When AgAu5Cu10 (Immm) is calculated with GAM, the near-Fermi-level density of states (DOS, window half-width ≈ 0.4 eV) is 0.280 states/eV per atom and the mixing enthalpy with respect to Cmmm Au3Cu5 and Cmmm Ag3Cu5 is -5.917 meV atom⁻¹.

We ran LDA on a ScIrAl2(001) slab (Cmcm) (t_film = 14.0 Å) (remark: doubtful: it includes the strain energy of another functional's geometry) and found that its surface energy γ is 1.82 J m-2.